* Ga3BN3As (space group Cm), at 9 GPa: PBEsol calculated Eg 0.0 eV